Calculated properties

Crystal & Space group & Theory & Remark & Result \\
\hline
HgPbS & Pmn2$_{1}$, no. 31 & HLE16 & - & hole effective mass (harmonic mean over directions) 0.418 mₑ \\
BeCd$_{4}$Se$_{5}$ & I$\bar{4}$, no. 82 & MGGAC & - & hole effective mass (harmonic mean over directions) 0.388 mₑ \\
MgZnSeTe & R3m & MGGAC & - & hole effective mass (harmonic mean over directions) 0.359 mₑ \\
RaInO$_{6}$I & P312, no. 149 & LDA & doubtful & hole effective mass (harmonic mean over directions) 2.323 mₑ \\
BaTaBiO6 & P312 & PBEsol & - & hole effective mass (harmonic mean over directions) 2.072 mₑ; G$_{VRH}$ 32.04 GPa; polycrystalline Young's modulus (Hill) 84.88 GPa; c$_{11}$ 176.0 GPa; c$_{12}$ 98.97 GPa \\
BaSiSe3 & C2/m & PBEsol & doubtful & hole effective mass (harmonic mean over directions) 0.760 mₑ \\
AgInSnTe4 & I-4 & SCAN+rVV10 & - & hole effective mass (harmonic mean over directions) 0.159 mₑ \\
ordered Pb$_{2}$CdSe$_{1.5}$S$_{1.5}$ & C2, no. 5 & r2SCAN & - & hole effective mass (harmonic mean over directions) 0.279 mₑ; maximum zone-centre vibrational frequency of the computational cell 213.5 cm^-1 \\
Cs3RbI4 & Cmmm & PBEsol & - & hole effective mass (harmonic mean over directions) 1.109 mₑ; G$_{VRH}$ 4.61 GPa; polycrystalline Young's modulus (Hill) 12.02 GPa; ν$_{H}$ 0.305; longitudinal wave velocity of the polycrystalline aggregate 2.073 km/s \\
MgZn$_{2}$Se$_{3}$ & Pmn2$_{1}$, no. 31 & r2SCAN & - & hole effective mass (harmonic mean over directions) 0.375 mₑ \\
CaTl$_{2}$O$_{2}$ & R$\bar{3}$m, no. 166 & OFR2 & - & hole effective mass (harmonic mean over directions) 0.715 mₑ \\
RbScZnCl$_{6}$ & P312, no. 149 & PBEsol & doubtful & hole effective mass (harmonic mean over directions) 3.749 mₑ \\
Sr$_{2}$MgSbAs & Cmc2$_{1}$, no. 36 & WC & - & hole effective mass (harmonic mean over directions) 0.392 mₑ; mixing energy relative to Sr$_{2}$MgSb$_{2}$ and Sr$_{2}$MgAs$_{2}$ in the Cmc21 structure -6.081 meV atom⁻¹ \\
AlGa$_{2}$PSb$_{2}$ & I$\bar{4}$m2, no. 119 & r2SCAN & - & hole effective mass (harmonic mean over directions) 0.153 mₑ \\
TlMgInCl$_{6}$ & P312, no. 149 & PBEsol & - & hole effective mass (harmonic mean over directions) 0.779 mₑ; G$_{VRH}$ 8.32 GPa; polycrystalline Young's modulus (Hill) 22.02 GPa; c$_{11}$ 42.32 GPa; c$_{12}$ 20.56 GPa \\
Cd2Zn3S3Se2 & Imm2 & r2SCAN & - & hole effective mass (harmonic mean over directions) 0.380 mₑ \\
Ba$_{2}$Bi$_{2}$O$_{2}$Se$_{3}$ & C2/m, no. 12 & PBEsol & doubtful & hole effective mass (harmonic mean over directions) 0.557 mₑ \\
Cs2SeN2 & R-3m & r2SCAN & - & hole effective mass (harmonic mean over directions) 1.742 mₑ \\
Rb4OBrI & I4mm & optB88-vdW & doubtful & hole effective mass (harmonic mean over directions) 1.150 mₑ \\
InRhF$_{6}$ & R$\bar{3}$, no. 148 & WC & doubtful & hole effective mass (harmonic mean over directions) 6.014 mₑ \\
InAt$_{3}$ & C2/m, no. 12 & rVV10 & - & hole effective mass (harmonic mean over directions) 0.991 mₑ \\
Sr$_{2}$GeN$_{2}$F$_{2}$ & P$\bar{3}$m1, no. 164 & LDA & doubtful & hole effective mass (harmonic mean over directions) 3.686 mₑ \\
ordered Cd$_{0.25}$Hg$_{0.75}$Se$_{0.75}$Te$_{0.25}$ & R3m, no. 160 & HSE12+SOC & doubtful: the gap is so narrow that the bands may be inverted & hole effective mass (harmonic mean over directions) 0.067 mₑ \\
InHgF$_{3}$ & Pm$\bar{3}$m, no. 221 & PBEsol & doubtful & hole effective mass (harmonic mean over directions) 0.793 mₑ \\
CuInGeTe$_{3}$Se & P1, no. 1 & PBEsol & - & hole effective mass (harmonic mean over directions) 0.210 mₑ \\
B2NP & I-42d & EV93 & - & hole effective mass (harmonic mean over directions) 0.843 mₑ \\
KAlSnO$_{4}$ & I$\bar{4}$, no. 82 & HSE06 & doubtful & hole effective mass (harmonic mean over directions) 4.485 mₑ \\
MgCd2HgSe4 & I-42m & GLLB-SC & - & hole effective mass (harmonic mean over directions) 0.299 mₑ \\
ordered AlAs$_{0.8}$Sb$_{0.2}$ & I$\bar{4}$m2, no. 119 & rMGGAC & doubtful & hole effective mass (harmonic mean over directions) 0.351 mₑ \\
lithium niobate-type MgTiO$_{3}$ & - & MVS & - & hole effective mass (harmonic mean over directions) 1.935 mₑ \\
ordered LiInSe$_{0.5}$S$_{1.5}$ & C2, no. 5 & r2SCAN & - & hole effective mass (harmonic mean over directions) 0.620 mₑ; maximum zone-centre vibrational frequency of the computational cell 367.7 cm^-1 \\
AlPS$_{4}$ & I$\bar{4}$, no. 82 & MS-PBEl & doubtful & hole effective mass (harmonic mean over directions) 0.980 mₑ \\